Computed values

Task: estimate the RPBE on rescaled r2SCAN geometries result for an argon interstitial in Ti$_{2}$N (space group P4$_{2}$/mnm) (another low site, Ar next to 8 Ti and 4 N, 1.93 Å from the nearest ideal Ti site) (remark: not checked against measurements).
Answer: ZPE-uncorrected site energy measured from the r2SCAN-preferred argon site (coordination of 6 Ti and 6 N) -0.01 eV